First-principles data

Q: What does optB88-vdW//PBE0-D3(BJ) give for the gas-phase reaction Mo((CH3)3CN)2Cl2 → Mo((CH3)3CN)(NH)Cl2 + CH3C(CH2)CH3 (remark: the same calculation in ωB97M-V missed its lab check on main-group barriers)?
A: The activation enthalpy at 298 K (one step) is 213.7 kJ/mol.

Q: What does rev-vdW-DF2//PBE0-D3(BJ) give for the gas-phase reaction SiHCl3 → SiCl2 + HCl (remark: the same calculation in ωB97M-V missed its lab check on main-group barriers)?
A: The activation enthalpy at 298 K (one step) is 239.4 kJ/mol.

Task: estimate the r²SCAN-D4//PBE0-D3(BJ) result for the gas-phase reaction Ti(NMe2)4 → TiH(NMe2)3 + MeN=CH2 (remark: not checked against measurements).
Answer: activation enthalpy at 298 K (one step) 198.1 kJ/mol

Task: estimate the ωB97M(2)//PBE0-D3(BJ) result for the gas-phase reaction HfCp(NMe2)3 + H2O → Hf(NMe2)3(OH) + CpH (remark: not checked against measurements; the barrier from the reactants' complex may be much higher).
Answer: activation enthalpy at 298 K (one step, from separated reactants) 79.0 kJ/mol

Task: estimate the r²SCAN-D4//ωB97X-D3(BJ) result for the gas-phase ligand-exchange reaction ZrCl$_{4}$ + SiH(CH$_{3}$)$_{3}$ → ZrHCl$_{3}$ + SiCl(CH$_{3}$)$_{3}$ (remark: not checked against measurements; the saddle lies below the separated products).
Answer: activation enthalpy at 298 K (from separated reactants, singlet path) 88.6 kJ/mol

Task: estimate the PW6B95-D3(BJ)//ωB97X-D3(BJ) result for the gas-phase addition reaction of MoO$_{2}$F$_{2}$ with H$_{2}$ giving Mo(OH)$_{2}$F$_{2}$ (remark: not checked against measurements).
Answer: activation enthalpy at 298 K (from separated reactants, singlet path) 199.3 kJ/mol

Task: estimate the CCSD(T)//PBE0-D3(BJ) result for the gas-phase reaction WCl6 + H2O → WCl5(OH) + HCl (remark: not checked against measurements; the barrier from the reactants' complex may be much higher).
Answer: activation enthalpy at 298 K (one step, from separated reactants) 89.5 kJ/mol

Q: What does ωB97M-V//ωB97X-D3(BJ) give for the gas-phase addition reaction of RuOF$_{4}$ with H$_{2}$O giving Ru(OH)$_{2}$F$_{4}$ (remark: not checked against measurements; spin-contaminated)?
A: The activation enthalpy at 298 K (from separated reactants, singlet path) is 165.5 kJ/mol.

Task: estimate the PBE0-D3(BJ) result for the gas-phase reaction POCl3 + NH3 → POCl2(NH2) + HCl (remark: not checked against measurements; the barrier from the reactants' complex may be much higher).
Answer: activation enthalpy at 298 K (one step, from separated reactants) 90.5 kJ/mol and activation entropy at 298 K and 1 bar (one step, from separated reactants) -142 J/(mol K)

Q: What does ωB97M(2)//PBE0-D3(BJ) give for the gas-phase reaction BH2(OMe) → BH + MeOH (remark: not checked against measurements; the saddle lies below the separated products)?
A: The activation enthalpy at 298 K (one step) is 463.3 kJ/mol.

Q: What does ωB97M(2)//PBE0-D3(BJ) give for the gas-phase reaction Rh(MeCp)(chd) → Rh(cyclo[CH2CHCHCHCHCH]) + cyclo[C(CH3)CHCH2CHCH] (chd: 1,3-cyclohexadiene) (remark: the same calculation in ωB97M-V missed its lab check on main-group barriers; the saddle lies below the separated products)?
A: The activation enthalpy at 298 K (one step) is 317.4 kJ/mol.

Q: What does ωB97M(2)//PBE0-D3(BJ) give for the gas-phase reaction PdCp(allyl) + NH3 → Pd(allyl)(NH2) + CpH (remark: not checked against measurements; the saddle lies below the separated products; the barrier from the reactants' complex may be much higher)?
A: The activation enthalpy at 298 K (one step, from separated reactants) is 94.4 kJ/mol.

Task: estimate the PBE0-D3(BJ)//ωB97X-D3(BJ) result for the gas-phase reaction Hf(CH3O)(MeCp)2(CH3) + Si(NH2)4 → Hf(CH3O)(MeCp)2(NH2) + Si(CH3)(NH2)3 (second reactant: a molecular model of an amino group; surface modeled: silicon nitride) (remark: not checked against measurements; another of the model's groups binds in the highest saddle, which may lie too low; part of the path wasn't followed, so the barrier may be higher).
Answer: activation enthalpy at 298 K (from separated reactants, singlet path) 100.5 kJ/mol

Task: estimate the PBE0-D3(BJ) result for the gas-phase reaction SbH2(NiPr2) → SbH2(NHiPr) + propene (remark: not checked against measurements).
Answer: activation enthalpy at 298 K (one step) 250.2 kJ/mol and activation entropy at 298 K and 1 bar (one step) -5 J/(mol K)

Task: estimate the PBE0-D3(BJ)//ωB97X-D3(BJ) result for the gas-phase silylation reaction SiHCl$_{3}$ + Si$_{2}$H$_{6}$ → SiH$_{3}$SiHCl$_{2}$ + SiH$_{3}$Cl (remark: not checked against measurements).
Answer: activation enthalpy at 298 K (from separated reactants, singlet path) 219.9 kJ/mol

Q: What does PW6B95-D3(BJ)//ωB97X-D3(BJ) give for the gas-phase reaction HfCpCl3 + Si(OH)(CH3)(OSiH3)2 → Hf(OSi(CH3)(OSiH3)2)Cl3 + CpH (second reactant: a molecular model of a silanol beside a methyl; surface modeled: a low-k organosilicate) (remark: not checked against measurements; another of the model's groups binds in the highest saddle, which may lie too low)?
A: The activation enthalpy at 298 K (from separated reactants, singlet path) is 45.1 kJ/mol.